Within r2SCAN+rVV10, Hf3Te2 in I4/mmm (no spin) is found to have a ρ of 10.60 g/cm³, an E_coh of 5.72 eV per atom and a Fermi-level density of states of 0.378 per eV per atom.
Within r2SCAN meta-GGA, orthorhombic BaCdGeTe4 in Ama2, orthorhombic is found to have a ρ of 5.25 g/cm³, an energy relative to the most stable decomposition products of 7 meV atom⁻¹ and an E_coh of 3.11 eV per atom.
Within r2SCAN meta-GGA, trigonal Sr2LaFe3O9 in P-3m1, trigonal is found to have a ρ of 6.02 g/cm³, an energy relative to the most stable decomposition products of -3 meV atom⁻¹ and an E_coh of 5.60 eV per atom.
Within r2SCAN meta-GGA, monoclinic Li2AgF4 in P2_1/c, monoclinic is found to have a ρ of 4.38 g/cm³, an energy relative to the most stable decomposition products of 49 meV atom⁻¹ and an E_coh of 3.68 eV per atom.
Within r2SCAN meta-GGA, tetragonal Ag2InBSe4 in I-4, tetragonal is found to have a ρ of 5.81 g/cm³, an energy relative to the most stable decomposition products of 32 meV atom⁻¹ and an E_coh of 3.38 eV per atom.
Within r2SCAN meta-GGA, trigonal Ba7BiRu16O48 in P31m, trigonal is found to have a ρ of 5.57 g/cm³, an energy relative to the most stable decomposition products of 14 meV atom⁻¹ and an E_coh of 5.12 eV per atom.
Within r2SCAN+rVV10, rhombohedral AgBiSe2 in R-3m (no spin) is found to have a ρ of 8.08 g/cm³ and an E_coh of 3.11 eV per atom. When AgBiSe2 (P-3m1) is measured, the density is 7.95 g/cm³ (300 K, X-ray density).
orthorhombic zirconium pentatelluride (ZrTe5) in Cmcm, orthorhombic (spin-paired calculation) was studied in r2SCAN+D4, where its ρ equals 5.87 g/cm³ and its Fermi-level density of states equals 0.023 per eV per atom. In experiments on ZrTe5 (Cmcm), the density is 6.102 g/cm³ (X-ray lattice constants).
Within r2SCAN meta-GGA, Dy2Ir2Be in C2/c is found to have a ρ of 12.74 g/cm³, an energy relative to the most stable decomposition products of 3 meV atom⁻¹ and a Fermi-level density of states of 0.39 per eV per atom.
alpha-lithium metagallate was studied in r2SCAN meta-GGA, where its ρ equals 5.13 g/cm³, its energy relative to the most stable decomposition products equals 38 meV atom⁻¹ and its E_coh equals 4.70 eV per atom. Experiment gives LiGaO2 (phase not stated) a density of 4187 kg/m³ (single crystal, orthorhombic 2mm).
hexagonal InTa7O19 in P-6c2, hexagonal was studied in r2SCAN meta-GGA, where its ρ equals 8.43 g/cm³, its energy relative to the most stable decomposition products equals 32 meV atom⁻¹ and its E_coh equals 7.11 eV per atom.
monoclinic Mg17AuAl11 in Cm, monoclinic was studied in r2SCAN meta-GGA, where its ρ equals 2.66 g/cm³, its energy relative to the most stable decomposition products equals 5 meV atom⁻¹, its E_coh equals 2.55 eV per atom and its Fermi-level density of states equals 0.32 per eV per atom.
Ba4InI3 in Pm-3m was studied in r2SCAN+rVV10, where its ρ equals 5.04 g/cm³, its energy relative to the most stable decomposition products equals 24 meV atom⁻¹, its E_coh equals 3.34 eV per atom and its Fermi-level density of states equals 0.61 per eV per atom.
Ti4Nb3Mo2 in P-1 was studied in DFT (PBEsol), where its ρ equals 7.45 g/cm³, its energy relative to the most stable decomposition products equals 26 meV atom⁻¹ and its Fermi-level density of states equals 1.34 per eV per atom.
Within r2SCAN meta-GGA, tetragonal RhPt3 in I4/mmm, tetragonal is found to have a ρ of 19.07 g/cm³, an energy relative to the most stable decomposition products of -2 meV atom⁻¹, an E_coh of 5.65 eV per atom and a Fermi-level density of states of 1.27 per eV per atom.
Within DFT (PBEsol), tetragonal Ca3SnTe4 in P4/mmm, tetragonal is found to have a ρ of 4.97 g/cm³ and an energy relative to the most stable decomposition products of 11 meV atom⁻¹.
Ac3VN5 in I4/mcm was studied in r2SCAN meta-GGA, where its ρ equals 8.98 g/cm³, its energy relative to the most stable decomposition products equals -51 meV atom⁻¹, its E_coh equals 5.71 eV per atom and its Fermi-level density of states equals 0.32 per eV per atom.
MnFe2Sn3 in Cmmm was studied in r2SCAN meta-GGA, where its ρ equals 7.74 g/cm³, its energy relative to the most stable decomposition products equals 40 meV atom⁻¹, its E_coh equals 3.70 eV per atom and its Fermi-level density of states equals 0.62 per eV per atom.
orthorhombic NiTiTe2 in Pmna, orthorhombic was studied in r2SCAN+rVV10, where its ρ equals 6.62 g/cm³, its energy relative to the most stable decomposition products equals -29 meV atom⁻¹, its E_coh equals 4.38 eV per atom and its Fermi-level density of states equals 0.23 per eV per atom.
triclinic LaNi4Sb3O12 in P1, triclinic was studied in r2SCAN+U+rVV10, where its ρ equals 6.71 g/cm³ and its energy relative to the most stable decomposition products equals 93 meV atom⁻¹.
orthorhombic LuCuAl in Imma, orthorhombic was studied in r2SCAN meta-GGA, where its ρ equals 8.46 g/cm³, its energy relative to the most stable decomposition products equals 69 meV atom⁻¹, its E_coh equals 4.35 eV per atom and its Fermi-level density of states equals 0.62 per eV per atom.
Within r2SCAN meta-GGA, monoclinic Ca2Ir2Al in C2/c, monoclinic is found to have a ρ of 7.85 g/cm³, an energy relative to the most stable decomposition products of -40 meV atom⁻¹, an E_coh of 5.08 eV per atom and a Fermi-level density of states of 0.48 per eV per atom.
Within r2SCAN meta-GGA, NdMn12 in I-4m2 is found to have a ρ of 6.23 g/cm³, an energy relative to the most stable decomposition products of 11 meV atom⁻¹ and a Fermi-level density of states of 0.44 per eV per atom.
Nb4SiC2 in Cmcm was studied in r2SCAN meta-GGA, where its ρ equals 7.37 g/cm³, its energy relative to the most stable decomposition products equals 51 meV atom⁻¹, its E_coh equals 7.18 eV per atom and its Fermi-level density of states equals 0.36 per eV per atom.
Within r2SCAN meta-GGA, trigonal Ti36O in P-3m1, trigonal (spin-paired calculation) is found to have a ρ of 4.61 g/cm³, an E_coh of 4.78 eV per atom and a Fermi-level density of states of 0.768 per eV per atom.
monoclinic YSc15Ta16O64 in C2, monoclinic was studied in r2SCAN meta-GGA, where its ρ equals 6.91 g/cm³, its energy relative to the most stable decomposition products equals 4 meV atom⁻¹ and its E_coh equals 7.37 eV per atom.
Within r2SCAN meta-GGA, Fe2Co13 in C2/m is found to have a ρ of 8.77 g/cm³, an energy relative to the most stable decomposition products of 8 meV atom⁻¹, an E_coh of 4.77 eV per atom and a Fermi-level density of states of 0.82 per eV per atom.
tetragonal V4C in I4_1/amd, tetragonal was studied in r2SCAN meta-GGA, where its ρ equals 6.08 g/cm³, its energy relative to the most stable decomposition products equals 95 meV atom⁻¹, its E_coh equals 5.51 eV per atom and its Fermi-level density of states equals 0.51 per eV per atom.
Within r2SCAN meta-GGA, tetragonal Ca5Zn3 in I4/mcm, tetragonal is found to have a ρ of 2.80 g/cm³, an energy relative to the most stable decomposition products of -2 meV atom⁻¹, an E_coh of 2.05 eV per atom and a Fermi-level density of states of 0.89 per eV per atom.
Within r2SCAN meta-GGA, cubic perovskite caesium calcium fluoride is found to have a ρ of 4.14 g/cm³, an energy relative to the most stable decomposition products of -11 meV atom⁻¹ and an E_coh of 4.82 eV per atom.
Within r2SCAN meta-GGA, NaV3O8 in P21/m is found to have a ρ of 3.39 g/cm³, an energy relative to the most stable decomposition products of -15 meV atom⁻¹ and an E_coh of 5.64 eV per atom.
Within r2SCAN meta-GGA, monoclinic BiMoO4 in P2/c, monoclinic is found to have a ρ of 7.85 g/cm³, an energy relative to the most stable decomposition products of 77 meV atom⁻¹ and an E_coh of 4.97 eV per atom.